Simulation summary

IrRuZnGa in F-43m was studied in PBEsol+DMFT, where its largest lasting moment of a d shell in the paramagnet equals 0.207 μB, its largest instantaneous moment of a d shell equals 1.438 μB and its mass enhancement of the quasiparticles equals 1.169.

Ti4AuAl3 in P4/mmm was studied in PBEsol+DMFT, where its largest lasting moment of a d shell in the paramagnet equals 0.334 μB, its largest instantaneous moment of a d shell equals 1.689 μB and its mass enhancement of the quasiparticles equals 1.327.

trigonal Li14 Mn2 O9 in P-3, no. 147 (+3% biaxial strain in the (0001) plane) was studied in PBEsol+DMFT, where its largest lasting moment of a d shell in the paramagnet equals 4.770 μB and its largest instantaneous moment of a d shell equals 4.794 μB.

Within PBEsol+DMFT, CrTe2 in Pnnm (+1% biaxial strain in the (001) plane) (remark: not the ground state) is found to have a largest lasting moment of a d shell in the paramagnet of 2.659 μB and a largest instantaneous moment of a d shell of 3.066 μB.

Within PBEsol+DMFT, trigonal Br1 Rh1 Se1 in P3m1, no. 156 is found to have a largest lasting moment of a d shell in the paramagnet of 0.000 μB and a largest instantaneous moment of a d shell of 1.189 μB.

Within PBEsol+DMFT, rhombohedral Co1 Ni1 Si2 Ti2 in R3m, no. 160 (+3% biaxial strain in the (0001) plane) is found to have a largest lasting moment of a d shell in the paramagnet of 0.113 μB, a largest instantaneous moment of a d shell of 1.622 μB and a mass enhancement of the quasiparticles of 1.133.

Within PBEsol+DMFT, tetragonal Fe5 Ge7 in I4mm, no. 107 is found to have a largest lasting moment of a d shell in the paramagnet of 0.941 μB, a largest instantaneous moment of a d shell of 1.933 μB and a mass enhancement of the quasiparticles of 2.118.

monoclinic Mo3 Ti4 in Cm, no. 8 (at 5 GPa) was studied in PBEsol+DMFT, where its largest lasting moment of a d shell in the paramagnet equals 0.159 μB, its largest instantaneous moment of a d shell equals 1.751 μB and its mass enhancement of the quasiparticles equals 1.153.